rev-vdW-DF2 run on CH2CF2 on Ir(100) finished: minimum adsorbate–surface C–Ir distance = 2.10 Å, C–H bond length in the adsorbate = 1.10 Å, r(C–C) within the adsorbate = 1.50 Å, C–F bond length in the adsorbate = 1.38 Å
optB88-vdW on rev-vdW-DF2 geometries run on bare CoSi2(111), ending in a Si-Co-Si trilayer, ordered monolayer of the phosphonic acid C6H7O3P (R-PO(OH)2 → RPO3H* + ½ H2, R = phenyl) (remark: not checked against measurements; a small difference, which magnifies errors; at one density or more, a proton has passed between the heads, so the equation gives their average form; at one density or more, includes a rearrangement of the surface) finished: grafting energy per additional molecule between grafting densities of 3.28 and 4.10 nm⁻² (negative = favourable) = -2.6 eV
DD-r2SCAN run on zinc-blende GaP (F-43m), Ag(Ga) defect, μ_tot(q = -1) = 1 μB, μ_tot(q = -2) = 0 μB finished: (-1/-2) thermodynamic transition level above the valence band edge = 0.90 eV, (-1/-2) thermodynamic transition level below the conduction band edge = 1.46 eV
PBEsol ΔSCF on r2SCAN geometries run on hexagonal GaN, Mg(Ga)-F(i) pair, charge 0, atom: Mg with 1 F at 1.86 Å, 4 N at 1.98 to 2.38 Å and 2 Ga at 2.71 Å, part of the defect (remark: such values missed their lab check, which had only other elements; the frozen core may make Mg's shifts 10 to 20% too large) finished: ΔE_B(Mg 2p) relative to Mg_Ga (q = -1) = 0.81 eV
r²SCAN run on AlAs (F-43m), Mg on Al's site at the Al core of the 90° Shockley partial, Burgers vector 1/6⟨112⟩, line along ⟨110⟩, glide plane (111), core structure: glide set, with the double-period reconstruction, one defect per 16.1 Å of line (remark: this method missed its lab check in Si; includes the potential of a charged line, which depends on the cell) finished: binding energy to the dislocation (positive = attractive) at a Fermi level 0.78 eV above the VBM = 0.89 eV, binding energy to the dislocation (positive = attractive) at a Fermi level 1.29 eV above the VBM = 0.13 eV
HSE06 on r2SCAN geometries run on a-InGaZnO (In:Ga:Zn = 1:4:1), Ga atom (bonded to 4 O at 1.81 to 1.92 Å) (the higher in coupling of 2 such), sample 7, generated by quenching, no defect introduced (remark: such values missed their lab check; a learned potential made the glass) finished: C_Q (e²qQ/h) of ⁷¹Ga = 16.2 MHz
harmonic transition-state theory on r2SCAN+rVV10//rev-vdW-DF2 run on reaction Cu(P(CH3)3)(Cp)* → Cu(cyclo[CCHCHCHCH])(P(CH3)3)* + H* on Al-terminated θ-CuAl2(001) precovered with 6.0 C2H5 per nm², in-plane cell area 1.83 nm² (remark: the same calculation in rev-vdW-DF2 missed its lab check on clean surfaces' barriers; the barrier may be too high, as the path starts above the reactants' lowest state; the surface itself rearranges; the layer rearranges into a higher form than its reference, and a lower one may exist; the search may have missed a lower arrangement of the layer; may be too fast, as any rise to the separated fragments isn't counted) finished: decadic logarithm of the reactive sticking coefficient at 300 °C in the absence of blocking by the layer = -23.1
r²SCAN run on zinc-blende GaAs, Ir(Ga) defect, most stable geometry for each charge state (remark: the spin is unsure) finished: (+1/0) thermodynamic transition level above the valence band edge = 0.40 eV, pressure coefficient of the energy separation from the VBM up to the (+1/0) level = -4 meV/GPa, pressure coefficient of E_C − ε(+1/0) = 114 meV/GPa
r2SCAN on HSE06 geometries run on cubic Y2O3, Ti(Y) defect, q = 0, S = 1/2, 6-fold coordinated Y site with a mean O–Y distance of 2.28 Å, approximate S6 symmetry finished: N↑ − N↓ summed over all O atoms = 0.08 electrons, N↑ − N↓ summed over all Ti atoms = 0.90 electrons, N↑ − N↓ summed over all Y atoms = 0.01 electrons
HSE06 on r2SCAN geometries run on a-InGaZnO (In:Ga:Zn = 1:1:4), Zn atom (bonded to 5 O at 1.93 to 2.40 Å), sample 5, generated by quenching, no defect introduced (remark: such values missed their lab check; a learned potential made the glass; the sign means little, as η is near 1) finished: ⁶⁷Zn quadrupole coupling constant (C_Q) = 20.9 MHz
HSE run on luzonite Ga3AlAs4 (P-43m), Rh on Al's site, an ordered alloy (remark: less sure for a partly filled d or f shell; a lower state may be missing; a charge may not be stable) finished: (+1/0) thermodynamic transition level above the valence band edge = 0.54 eV, donor ionization energy (+1/0) = 1.13 eV, acceptor ionization energy (0/-1) = 0.72 eV, (0/-1) thermodynamic transition level below the conduction band edge = 0.96 eV
r²SCAN run on monoclinic ZrO2 (P21/c), Ga(Zr)-Y(Zr) pair, charge state -2 (remark: such values missed their lab check, which had only other elements) finished: defect-induced change in the 3d binding energy of one zirconium atom 2.8 Å from the center of the defect (initial-state model, relative to the perfect crystal) = -0.64 eV, defect-induced change in the 3d binding energy of one zirconium atom 3.1 Å from the center of the defect (initial-state model, relative to the perfect crystal) = -0.42 eV